Relaxed structures from a DFT study of the step Ge2H6(g) → Ge2H5* + H* (at neighbouring atoms of two dimers in one row (bare Si and bare Ge)) on clean Si(001)-2×1

They can include metastable forms, forms that only their symmetry keeps from distorting, and reference structures, such as a clean host or a free molecule. Many lattices were held, and may come from another functional. Learned potentials proposed many of the starting structures, and made any amorphous part.

A slab (3 Ge, 38 H and 111 Si atoms), relaxed in r2SCAN+rVV10 with the first 64 atoms held:
152
Lattice="15.3748 0 0 0 15.3748 0 0 0 22" pbc="T T F"
H 1.922 0.789 4.75
H 5.766 0.789 4.75
H 9.609 0.789 4.75
H 13.453 0.789 4.75
H 1.922 3.055 4.75
H 5.766 3.055 4.75
H 9.609 3.055 4.75
H 13.453 3.055 4.75
H 1.922 4.633 4.75
H 5.766 4.633 4.75
H 9.609 4.633 4.75
H 13.453 4.633 4.75
H 1.922 6.899 4.75
H 5.766 6.899 4.75
H 9.609 6.899 4.75
H 13.453 6.899 4.75
H 1.922 8.476 4.75
H 5.766 8.476 4.75
H 9.609 8.476 4.75
H 13.453 8.476 4.75
H 1.922 10.742 4.75
H 5.766 10.742 4.75
H 9.609 10.742 4.75
H 13.453 10.742 4.75
H 1.922 12.32 4.75
H 5.766 12.32 4.75
H 9.609 12.32 4.75
H 13.453 12.32 4.75
H 1.922 14.586 4.75
H 5.766 14.586 4.75
H 9.609 14.586 4.75
H 13.453 14.586 4.75
Si 1.922 1.922 5.718
Si 5.766 1.922 5.718
Si 9.609 1.922 5.718
Si 13.453 1.922 5.718
Si 1.922 5.766 5.718
Si 5.766 5.766 5.718
Si 9.609 5.766 5.718
Si 13.453 5.766 5.718
Si 1.922 9.609 5.718
Si 5.766 9.609 5.718
Si 9.609 9.609 5.718
Si 13.453 9.609 5.718
Si 1.922 13.453 5.718
Si 5.766 13.453 5.718
Si 9.609 13.453 5.718
Si 13.453 13.453 5.718
Si 0 1.922 7.077
Si 3.844 1.922 7.077
Si 7.687 1.922 7.077
Si 11.531 1.922 7.077
Si 0 5.766 7.077
Si 3.844 5.766 7.077
Si 7.687 5.766 7.077
Si 11.531 5.766 7.077
Si 0 9.609 7.077
Si 3.844 9.609 7.077
Si 7.687 9.609 7.077
Si 11.531 9.609 7.077
Si 0 13.453 7.077
Si 3.844 13.453 7.077
Si 7.687 13.453 7.077
Si 11.531 13.453 7.077
Si 3.899 0.004 8.422
Si 7.667 -0.001 8.43
Si 11.589 0 8.43
Si 15.358 0.003 8.428
Si 3.864 3.845 8.438
Si 7.632 3.845 8.439
Si 11.54 3.841 8.44
Si 15.308 3.844 8.433
Si 3.906 7.685 8.426
Si 7.675 7.687 8.439
Si 11.59 7.688 8.434
Si 15.361 7.685 8.432
Si 3.863 11.53 8.432
Si 7.632 11.53 8.429
Si 11.553 11.531 8.429
Si 15.314 11.531 8.427
Si 1.95 0.005 9.685
Si 9.632 0 9.69
Si 1.889 3.847 9.688
Si 9.58 3.851 9.713
Si 1.956 7.685 9.687
Si 9.641 7.675 9.704
Si 1.893 11.53 9.685
Si 9.588 11.507 9.686
Si 5.782 0.017 9.871
Si 13.482 0.012 9.879
Si 5.743 3.855 9.896
Si 13.42 3.85 9.892
Si 5.787 7.675 9.881
Si 13.485 7.678 9.88
Si 5.744 11.523 9.882
Si 13.43 11.528 9.882
Si 1.92 1.924 11.012
Si 9.611 1.912 11.028
Si 1.923 5.766 11.019
Si 9.601 5.763 11.048
Si 1.921 9.608 11.01
Si 9.611 9.604 11.02
Si 9.624 13.436 10.986
Si 1.919 13.455 11.004
Si 5.763 1.927 11.295
Si 13.448 1.926 11.297
Si 5.79 5.771 11.317
Si 13.436 5.768 11.306
Si 5.756 9.596 11.281
Si 13.456 9.599 11.277
Si 5.728 13.467 11.257
Si 13.468 13.464 11.272
Si 3.735 1.822 12.545
Si 0.102 2.032 12.547
Si 0.098 5.66 12.544
Si 3.747 5.876 12.547
Si 11.435 9.444 12.517
Si 3.737 9.497 12.545
Si 7.791 9.518 12.499
Si 0.101 9.709 12.536
Si 0.107 13.352 12.538
Si 7.765 13.478 12.463
Si 3.727 13.566 12.544
Si 11.436 13.581 12.501
Si 11.423 1.84 12.557
Si 7.78 2.065 12.565
Si 7.826 5.741 12.565
Si 11.422 5.91 12.583
Si 0.988 0.006 13.277
Si 8.704 0.069 13.277
Si 2.856 3.853 13.28
Si 10.538 3.879 13.286
Si 0.984 7.684 13.28
Si 2.855 11.528 13.271
Si 10.82 11.512 13.388
Ge 8.399 11.516 13.673
Si 8.486 7.664 13.769
Si 3.213 0.006 14.003
Si 0.63 3.848 13.999
Si 8.315 3.886 13.973
Si 3.209 7.687 14.003
Si 0.627 11.53 13.987
Si 10.922 15.371 13.99
Si 10.913 7.71 14.066
H 11.306 11.508 15.041
H 7.814 7.707 15.104
Ge 8.285 11.613 16.096
Ge 10.653 11.565 16.572
H 7.717 12.919 16.653
H 7.625 10.417 16.779
H 11.342 12.828 17.081
H 11.283 10.306 17.16

A slab (3 Ge, 38 H and 111 Si atoms), relaxed in rev-vdW-DF2 with the first 64 atoms held:
152
Lattice="15.3748 0 0 0 15.3748 0 0 0 22" pbc="T T F"
H 1.922 0.789 4.75
H 5.766 0.789 4.75
H 9.609 0.789 4.75
H 13.453 0.789 4.75
H 1.922 3.055 4.75
H 5.766 3.055 4.75
H 9.609 3.055 4.75
H 13.453 3.055 4.75
H 1.922 4.633 4.75
H 5.766 4.633 4.75
H 9.609 4.633 4.75
H 13.453 4.633 4.75
H 1.922 6.899 4.75
H 5.766 6.899 4.75
H 9.609 6.899 4.75
H 13.453 6.899 4.75
H 1.922 8.476 4.75
H 5.766 8.476 4.75
H 9.609 8.476 4.75
H 13.453 8.476 4.75
H 1.922 10.742 4.75
H 5.766 10.742 4.75
H 9.609 10.742 4.75
H 13.453 10.742 4.75
H 1.922 12.32 4.75
H 5.766 12.32 4.75
H 9.609 12.32 4.75
H 13.453 12.32 4.75
H 1.922 14.586 4.75
H 5.766 14.586 4.75
H 9.609 14.586 4.75
H 13.453 14.586 4.75
Si 1.922 1.922 5.718
Si 5.766 1.922 5.718
Si 9.609 1.922 5.718
Si 13.453 1.922 5.718
Si 1.922 5.766 5.718
Si 5.766 5.766 5.718
Si 9.609 5.766 5.718
Si 13.453 5.766 5.718
Si 1.922 9.609 5.718
Si 5.766 9.609 5.718
Si 9.609 9.609 5.718
Si 13.453 9.609 5.718
Si 1.922 13.453 5.718
Si 5.766 13.453 5.718
Si 9.609 13.453 5.718
Si 13.453 13.453 5.718
Si 0 1.922 7.077
Si 3.844 1.922 7.077
Si 7.687 1.922 7.077
Si 11.531 1.922 7.077
Si 0 5.766 7.077
Si 3.844 5.766 7.077
Si 7.687 5.766 7.077
Si 11.531 5.766 7.077
Si 0 9.609 7.077
Si 3.844 9.609 7.077
Si 7.687 9.609 7.077
Si 11.531 9.609 7.077
Si 0 13.453 7.077
Si 3.844 13.453 7.077
Si 7.687 13.453 7.077
Si 11.531 13.453 7.077
Si 3.898 0.004 8.436
Si 7.667 -0.001 8.441
Si 11.589 0 8.444
Si 15.358 0.003 8.439
Si 3.864 3.845 8.45
Si 15.308 3.844 8.446
Si 3.906 7.685 8.439
Si 7.676 7.687 8.45
Si 11.591 7.688 8.446
Si 15.363 7.685 8.443
Si 3.863 11.53 8.444
Si 7.633 11.531 8.443
Si 11.553 11.531 8.441
Si 15.314 11.531 8.441
Si 7.631 3.844 8.452
Si 11.54 3.841 8.451
Si 1.947 0.004 9.71
Si 9.63 -0.001 9.716
Si 1.891 3.847 9.713
Si 9.582 3.85 9.738
Si 1.955 7.684 9.712
Si 9.641 7.675 9.728
Si 1.895 11.529 9.71
Si 9.591 11.508 9.713
Si 5.783 0.018 9.89
Si 13.484 0.012 9.898
Si 13.419 3.85 9.911
Si 5.742 3.856 9.916
Si 5.789 7.675 9.9
Si 13.487 7.676 9.898
Si 5.744 11.524 9.902
Si 13.428 11.527 9.903
Si 1.92 1.923 11.049
Si 1.92 9.608 11.047
Si 9.625 13.436 11.028
Si 1.918 13.454 11.04
Si 9.612 1.91 11.066
Si 1.923 5.766 11.056
Si 9.599 5.763 11.082
Si 9.611 9.604 11.059
Si 5.764 1.928 11.322
Si 13.449 1.926 11.324
Si 5.79 5.772 11.345
Si 13.435 5.767 11.331
Si 5.754 9.596 11.308
Si 13.455 9.596 11.302
Si 5.726 13.468 11.284
Si 13.468 13.464 11.299
Si 7.785 9.512 12.543
Si 7.759 13.485 12.509
Si 11.443 13.597 12.547
Si 3.741 1.814 12.589
Si 11.43 1.831 12.604
Si 0.098 2.04 12.591
Si 7.776 2.078 12.61
Si 0.092 5.651 12.588
Si 7.822 5.732 12.609
Si 3.752 5.887 12.591
Si 11.425 5.916 12.623
Si 11.44 9.429 12.562
Si 3.741 9.489 12.589
Si 0.095 9.717 12.58
Si 0.102 13.342 12.584
Si 3.73 13.577 12.589
Si 0.991 0.005 13.324
Si 8.713 0.079 13.332
Si 2.854 3.854 13.326
Si 10.532 3.877 13.329
Si 0.985 7.684 13.326
Si 2.852 11.529 13.317
Si 10.829 11.513 13.427
Ge 8.394 11.516 13.733
Si 8.486 7.657 13.82
Si 3.233 0.008 14.094
Si 10.95 -0.001 14.088
Si 0.611 3.848 14.089
Si 8.293 3.89 14.065
Si 3.227 7.688 14.094
Si 0.607 11.528 14.078
Si 10.93 7.704 14.15
H 11.31 11.506 15.111
H 7.798 7.701 15.163
Ge 8.284 11.6 16.178
Ge 10.671 11.552 16.664
H 7.712 12.911 16.757
H 7.625 10.389 16.865
H 11.365 12.825 17.183
H 11.313 10.283 17.251

A slab (3 Ge, 38 H and 111 Si atoms), relaxed in PBEsol with the first 64 atoms held:
152
Lattice="15.3748 0 0 0 15.3748 0 0 0 22" pbc="T T F"
H 1.922 0.789 4.75
H 5.766 0.789 4.75
H 9.609 0.789 4.75
H 13.453 0.789 4.75
H 1.922 3.055 4.75
H 5.766 3.055 4.75
H 9.609 3.055 4.75
H 13.453 3.055 4.75
H 1.922 4.633 4.75
H 5.766 4.633 4.75
H 9.609 4.633 4.75
H 13.453 4.633 4.75
H 1.922 6.899 4.75
H 5.766 6.899 4.75
H 9.609 6.899 4.75
H 13.453 6.899 4.75
H 1.922 8.476 4.75
H 5.766 8.476 4.75
H 9.609 8.476 4.75
H 13.453 8.476 4.75
H 1.922 10.742 4.75
H 5.766 10.742 4.75
H 9.609 10.742 4.75
H 13.453 10.742 4.75
H 1.922 12.32 4.75
H 5.766 12.32 4.75
H 9.609 12.32 4.75
H 13.453 12.32 4.75
H 1.922 14.586 4.75
H 5.766 14.586 4.75
H 9.609 14.586 4.75
H 13.453 14.586 4.75
Si 1.922 1.922 5.718
Si 5.766 1.922 5.718
Si 9.609 1.922 5.718
Si 13.453 1.922 5.718
Si 1.922 5.766 5.718
Si 5.766 5.766 5.718
Si 9.609 5.766 5.718
Si 13.453 5.766 5.718
Si 1.922 9.609 5.718
Si 5.766 9.609 5.718
Si 9.609 9.609 5.718
Si 13.453 9.609 5.718
Si 1.922 13.453 5.718
Si 5.766 13.453 5.718
Si 9.609 13.453 5.718
Si 13.453 13.453 5.718
Si 0 1.922 7.077
Si 3.844 1.922 7.077
Si 7.687 1.922 7.077
Si 11.531 1.922 7.077
Si 0 5.766 7.077
Si 3.844 5.766 7.077
Si 7.687 5.766 7.077
Si 11.531 5.766 7.077
Si 0 9.609 7.077
Si 3.844 9.609 7.077
Si 7.687 9.609 7.077
Si 11.531 9.609 7.077
Si 0 13.453 7.077
Si 3.844 13.453 7.077
Si 7.687 13.453 7.077
Si 11.531 13.453 7.077
Si 3.904 0.004 8.423
Si 7.669 -0.001 8.429
Si 11.593 -0.001 8.433
Si 15.358 0.002 8.428
Si 3.864 3.845 8.438
Si 7.626 3.845 8.439
Si 11.54 3.841 8.439
Si 15.302 3.845 8.433
Si 3.913 7.685 8.427
Si 7.678 7.687 8.439
Si 11.596 7.689 8.435
Si 15.362 7.685 8.431
Si 3.863 11.53 8.432
Si 7.627 11.53 8.431
Si 11.553 11.531 8.428
Si 15.307 11.531 8.428
Si 1.95 0.004 9.684
Si 1.888 3.847 9.686
Si 9.578 3.849 9.712
Si 1.958 7.684 9.685
Si 9.645 7.676 9.708
Si 1.892 11.529 9.684
Si 9.588 11.506 9.685
Si 9.633 15.37 9.694
Si 5.787 0.018 9.87
Si 13.486 0.012 9.88
Si 5.739 3.856 9.897
Si 13.415 3.851 9.891
Si 5.793 7.674 9.881
Si 13.489 7.678 9.882
Si 5.741 11.523 9.884
Si 13.424 11.528 9.885
Si 1.92 1.924 11.015
Si 9.611 1.911 11.031
Si 1.923 5.766 11.021
Si 1.92 9.607 11.012
Si 9.611 9.608 11.028
Si 9.621 13.431 10.996
Si 1.919 13.454 11.006
Si 9.603 5.76 11.051
Si 5.764 1.927 11.29
Si 13.45 1.927 11.292
Si 5.793 5.771 11.316
Si 13.435 5.768 11.302
Si 5.755 9.594 11.28
Si 13.455 9.599 11.276
Si 5.724 13.468 11.253
Si 13.468 13.464 11.271
Si 3.739 1.806 12.542
Si 0.1 2.05 12.545
Si 0.095 5.642 12.542
Si 3.751 5.895 12.542
Si 11.438 9.431 12.521
Si 3.739 9.479 12.541
Si 7.788 9.517 12.504
Si 0.099 9.726 12.534
Si 0.106 13.334 12.538
Si 7.757 13.479 12.466
Si 3.727 13.587 12.543
Si 11.439 13.603 12.503
Si 11.428 1.828 12.554
Si 7.777 2.09 12.562
Si 7.826 5.727 12.567
Si 11.425 5.924 12.583
Si 1.003 0.006 13.229
Si 8.724 0.084 13.23
Si 2.844 3.855 13.231
Si 10.521 3.881 13.235
Si 0.997 7.683 13.232
Si 2.843 11.529 13.219
Si 10.813 11.517 13.361
Ge 8.398 11.517 13.681
Si 8.497 7.656 13.759
Si 3.212 0.01 14.029
Si 10.927 0.003 14.017
Si 0.634 3.847 14.024
Si 8.314 3.889 14.004
Si 3.207 7.687 14.026
Si 0.633 11.529 14.012
Si 10.914 7.709 14.086
H 11.312 11.508 15.042
H 7.822 7.698 15.11
Ge 8.298 11.595 16.109
Ge 10.661 11.557 16.577
H 7.713 12.894 16.684
H 7.643 10.377 16.776
H 11.336 12.831 17.102
H 11.292 10.294 17.177
